Calculated properties

We ran HSE06 on SnW<sub>2</sub>O<sub>7</sub> in P2/c, no. 13 and found that its formation energy from the elements is -1.94 eV/atom.